Computed values

| Formula | Symmetry | Functional | Calculated E_g [eV] |
|---|---|---|---|
| Ag4Br2S | P21/m, No. 11 | hybrid DFT (HSE06) | 1.59 |
| Fe3Ni2O24P6W | R3, No. 146 | hybrid DFT (HSE06) | 2.04 |
| Al4Ga3Sr2Zn | P-4m2, No. 115 | DFT (r2SCAN) | 0.00 |
| Y2NiPtC | P4/mmm | DFT (r2SCAN) | 0.00 |